Simulation summary

diamond cubic Si (No. 227), nearest-neighbor In(Si)–Pt(Si) pair, total magnetic moment 0 μB for q = +1 and 1 μB for q = 0
functional: DFT-HSE06
mass-weighted displacement ΔQ between the charge states (+1/0): 3.21 amu^½ Å
largest displacement of an atom between the charge states (+1/0): 0.17 Å

alpha-Al2O3 (R-3c), As on O's site, net spin 1 μB at charge 0 and 0 μB at charge -1
functional: DD-r²SCAN
mass-weighted displacement ΔQ between the charge states (0/-1): 1.32 amu^½ Å
largest displacement of an atom between the charge states (0/-1): 0.12 Å

rhombohedral LaAlO3 (R-3c), N on O's site, net spin 0 μB at charge +3 and 1 μB at charge +2, in a metastable form at charge +3
functional: DFT-r2SCAN
remark: one charge is never the lowest (negative U); one charge would lose its carrier to a band
mass-weighted displacement ΔQ between the charge states (+3/+2): 7.21 amu^½ Å
largest displacement of an atom between the charge states (+3/+2): 1.13 Å

polar orthorhombic HfO₂ (No. 29), N(O), 3-fold Hf-coordinated O site, mean distance 2.10 Å, total magnetic moment 1 μB for q = +2 and 0 μB for q = +1, metastable configuration for q = +1
functional: DFT-r2SCAN
mass-weighted displacement ΔQ between the charge states (+2/+1): 2.76 amu^½ Å
largest displacement of an atom between the charge states (+2/+1): 0.23 Å

rutile GeO₂ (No. 136), Os(Ge), total magnetic moment 3 μB for q = +1 and 2 μB for q = 0
functional: DFT-r2SCAN
remark: the spin is unsure
mass-weighted displacement ΔQ between the charge states (+1/0): 0.91 amu^½ Å
largest displacement of an atom between the charge states (+1/0): 0.04 Å

rock-salt MgO, Hf(Mg), total magnetic moment 0 μB for q = +2 and 1 μB for q = +1
functional: DFT-HSE06
mass-weighted displacement ΔQ between the charge states (+2/+1): 1.12 amu^½ Å
largest displacement of an atom between the charge states (+2/+1): 0.11 Å

cubic Y₂O₃, Ti(Y), 6-coordinate Y site, mean Y–O bond length 2.28 Å, spin-only moments 1 μB (charge 0) and 2 μB (charge -1)
functional: HISS
mass-weighted displacement ΔQ between the charge states (0/-1): 1.79 amu^½ Å
largest displacement of an atom between the charge states (0/-1): 0.16 Å

InGaZnO4 (P2/m), Hf on In's site next to W on In's site, with its cations ordered, on the In site with 6 O neighbours at a mean 2.19 Å and the In site with 6 O neighbours at a mean 2.19 Å, net spin 1 μB at charge +3 and 2 μB at charge +2, in a metastable form at charge +3
functional: DFT-HSE06
remark: the pair isn't bound at some charges
mass-weighted displacement ΔQ between the charge states (+3/+2): 2.17 amu^½ Å
largest displacement of an atom between the charge states (+3/+2): 0.11 Å

sphalerite-type CdTe, Tc(Cd), total magnetic moment 4 μB for q = +1 and 5 μB for q = 0
functional: DFT-r2SCAN
remark: the spin is unsure
mass-weighted displacement ΔQ between the charge states (+1/0): 6.01 amu^½ Å
largest displacement of an atom between the charge states (+1/0): 0.17 Å

m-ZrO₂, Sb(Zr), total magnetic moment 1 μB for q = 0 and 0 μB for q = -1
functional: DFT-r2SCAN
remark: one charge is never the lowest (negative U)
mass-weighted displacement ΔQ between the charge states (0/-1): 2.07 amu^½ Å
largest displacement of an atom between the charge states (0/-1): 0.19 Å

4H-SiC (No. 186), nearest-neighbor Mg(Si)–Mg(Si) pair, Si h site and Si k site, spin polarization 3 μB at q=-1, 2 μB at q=-2, metastable atomic arrangement at q=-2
functional: DD-r²SCAN
remark: the spin is unsure; the pair isn't bound at some charges
mass-weighted displacement ΔQ between the charge states (-1/-2): 0.81 amu^½ Å
largest displacement of an atom between the charge states (-1/-2): 0.09 Å

ordered Hf₀.₅Zr₀.₅O₂ (No. 7), nearest-neighbor V(O)–V(Zr) pair, at an O site coordinated by 2 Hf and 1 Zr (mean distance 2.11 Å), magnetic moment 1 μB in charge state +1 and 0 μB in charge state 0, metastable configuration in charge state 0
functional: DFT-HSE06
mass-weighted displacement ΔQ between the charge states (+1/0): 2.89 amu^½ Å
largest displacement of an atom between the charge states (+1/0): 0.28 Å